Simulation summary

triclinic CuIn$_2$GeO$_6$ [P1, No. 1]
functional: r2SCAN
computed energy gap: 1.15 eV

monoclinic Li$_4$PbPdO$_6$ [C2, No. 5]
functional: r2SCAN
Pb 6s PDOS per atom integrated over occupied states: 0.9
occupied Pb 6s band center relative to the valence band maximum: -6.89 eV
Pb 6p PDOS per atom integrated over occupied states: 0.9
occupied Pb 6p band center relative to the valence band maximum: -3.70 eV
Pd 4d PDOS per atom integrated over occupied states: 7.9
occupied Pd 4d band center relative to the valence band maximum: -3.46 eV

LiRhAl2 [Fm-3m]
functional: r2SCAN
distance between the nearest lithium and aluminum atoms: 2.60 Å
distance between the nearest rhodium and aluminum atoms: 2.60 Å

cubic SmMn$_7$O$_{12}$ [Im$\bar{3}$, No. 204]
functional: r2SCAN+U
imaginary part of the interband dielectric function at 0.5 eV: 17
imaginary part of the interband dielectric function at 0.75 eV: 14
imaginary part of the interband dielectric function at 1 eV: 10
imaginary part of the interband dielectric function at 1.25 eV: 5.4
imaginary part of the interband dielectric function at 1.5 eV: 3.3
imaginary part of the interband dielectric function at 2 eV: 1.2